First-principles data

Calculations on the reaction O-H* + Ru(EtCp)(dmpd) → O-Ru(EtCp)* + Hdmpd (Ru(EtCp)(dmpd) = (2,4-dimethylpentadienyl)(ethylcyclopentadienyl)ruthenium) at a full inhibitor layer of trimethoxy(propyl)silane (bound by Si(nPr)(OMe)3 + H* → SiC5H13O2* + CH4O; 2.8 per nm²), less one molecule per cell, on a-SiO<sub>2</sub> (4.1 OH/nm²) (slab cell with a surface area of 1.45 nm²) with ωB97M-V//r2SCAN+rVV10 (remark: not checked against measurements; one patch of a glass that a learned potential made; the slab has a lower form) yield a transition-state energy relative to the separated reactants of 0.16 eV, an activation energy from the adsorbed state of 1.22 eV, a transition-state destabilization by the inhibitor (positive if raised), inhibited minus uninhibited surface at their respective best sites of 0.62 eV, an adsorbed-product state energy with respect to the isolated reactants of -0.11 eV and a ΔE<sub>r</sub> for non-interacting reactants going to non-interacting products of 1.19 eV.

With HSE06, we obtain for a vacancy of Ge next to interstitial F in zinc-blende SiGe (space group F-43m) (an ordered alloy, charge -1, spin 1, about Cs symmetry, nucleus: Ge with 3 Si at 2.39 to 2.42 Å, with the most spin, mean of 3 alike) (remark: the isotropic part lacks core polarization) an isotropic hyperfine coupling A<sub>iso</sub> of the ⁷³Ge nucleus of -117 MHz and a ⁷³Ge axial hyperfine parameter b (defined by A∥ = a + 2b) of -7.33 MHz.

With transition-state theory on rev-vdW-DF2//r2SCAN+rVV10, we obtain for (cyclopentadienyl)indium adsorbed on clean Mo(110) (slab cell with a surface area of 1.12 nm²) (remark: this method missed its lab check on desorption; the adsorbed molecule has a nearly broken bond) an Arrhenius activation energy E<sub>a</sub>,des for desorption of the intact molecule, T = 250 °C of 2.34 eV, a log10 of the molecular desorption rate constant in s⁻¹ at 150 °C of -10.8, a log10 of the molecular desorption rate constant in s⁻¹ at 250 °C of -5.5, a log10 of the molecular desorption rate constant in s⁻¹ at 350 °C of -1.8 and a log10 of the molecular desorption rate constant in s⁻¹ at 450 °C of 0.7.

With RPBE//r2SCAN+rVV10, we obtain for the etch reaction Ru(s) + 2 HCl(g) + CO(g) → RuCl2(CO)(g) + H2(g) of bulk Ru (space group P63/mmc) (remark: only r2SCAN+rVV10 has a lab check's verdict; another spin state is close in energy) an overall energy of reaction per atom etched of 0.94 eV.

With HSE06 on r2SCAN geometries, we obtain for an In atom (bonded to 4 O; 3.42 Å from the defect) at interstitial H (charge +1; as a hydroxyl; nearest metals Zn at 2.4 Å, Zn at 2.5 Å, Ga at 2.6 Å, In at 2.8 Å and Zn at 2.8 Å) in amorphous InGaZnO4 (cooled at 270 K/ps) (remark: such values missed their lab check, which had only other elements; a learned potential made the glass; includes a lasting rearrangement of the glass) a ¹¹⁵In quadrupolar coupling constant C_Q of 158 MHz.

With RPA+rSE@PBEsol//r2SCAN+rVV10, we obtain for the CO/Si(100) adsorption system, bare p(2×2) substrate with buckled dimers (adsorbed without dissociation, 0.85/nm²) (remark: the same calculation in CCSD(T)-corrected RPA+rSE missed its lab check) an electronic adsorption energy ΔE<sub>ads</sub>, exothermic negative of -0.74 eV.

With LAK + Boltzmann transport with a constant mean free path, we obtain for Pt5GaP (space group P4/mmm) (r2SCAN structure) (remark: not checked against measurements; the lattice has imaginary phonons at 295 K in one or more functionals) a three-axis-averaged transverse orbital Δρ/ρ(0) at Bℓ = 100 T nm (ℓ the mean free path) of 1.3 %, a three-axis-averaged transverse orbital Δρ/ρ(0) at Bℓ = 1000 T nm (ℓ the mean free path) of 44 %, an orbital LMR at B × MFP = 100 T nm (mean of three axes) of 0.41 % and an orbital LMR at B × MFP = 1000 T nm (mean of three axes) of 9.6 %.

Calculations on MoCl5 adsorbed on a full inhibitor layer of 3-hexyne (bound by hexyne → C6H9* + ½ H2; 2.7 per nm²) on clean Cu(111) (slab cell with a surface area of 1.48 nm²) with transition-state theory on r2SCAN+rVV10 (remark: not checked against measurements; with estimated vibrations) yield an Arrhenius activation energy E<sub>a</sub>,des for desorption of the intact molecule, T = 400 °C of 1.98 eV, a log10 A (s⁻¹), molecular desorption, 400 °C of 17.7, a log10 of the molecular desorption rate constant in s⁻¹ at 250 °C of -1.4, a log10 of the molecular desorption rate constant in s⁻¹ at 400 °C of 2.9 and a log10 of the molecular desorption rate constant in s⁻¹ at 550 °C of 5.6.

Calculations on the reaction O(surface) + H2S(g) → S(surface) + H2O(g) on initially bare bixbyite In2O3(111), after replacing 10.1 O per nm² by S (A = 1.78 nm² per surface cell) with (RPA+rSE)@PBEsol//r2SCAN+rVV10 (remark: not checked against measurements; a rebuilt layer, which a real surface needn't reach) yield an avg. reaction energy, zero to current coverage of -0.33 eV.

With CCSD(T)//PBE0-D3(BJ), we obtain for the gas-phase reaction NbCl4 → NbCl3 + Cl (remark: not checked against measurements) a DH_298 (bond dissociation enthalpy) of 392.9 kJ mol⁻¹.

Calculations on an H atom (of a hydroxyl; nearest O at 0.973 and 2.39 Å; its O has Zn at 1.99 Å (which has 4 O), In at 2.16 Å (6 O), Ga at 2.30 Å (5 O)) at interstitial H (charge +1; as a hydroxyl; nearest metals Zn at 2.5 Å, In at 2.7 Å, Ga at 2.8 Å, Ga at 3.0 Å and In at 3.1 Å) in amorphous In-Ga-Zn oxide (In:Ga:Zn = 3:1:2) with r²SCAN (remark: such values missed their lab check, which had only other elements; a learned potential made the glass; the structure isn't a minimum in HSE06) yield a ²H quadrupolar coupling constant (C_Q) of 0.276 MHz and an asymmetry parameter of the nuclear quadrupole interaction of 0.03.

Calculations on Ti segregated to the coincidence interface between Cu(111) and C-terminated 3C-SiC(-1-1-1) (most stable site, solute coverage 1 atom per 0.72 nm², 13:9 coincidence cell, 13.9° rotation, SiC strained -1.4% and -1.4%) with r²SCAN (remark: an idealized interface, with no sites tried inside the SiC) yield a nearest C neighbour distance from the Ti solute of 2.10 Å, a nearest Cu neighbour distance from the Ti solute of 2.55 Å, a nearest Si neighbour distance from the Ti solute of 2.62 Å, an atoms-in-molecules (AIM) charge of the Ti solute atom of 1.63 e and a Voronoi atomic volume of segregated Ti of 11.4 Å^3.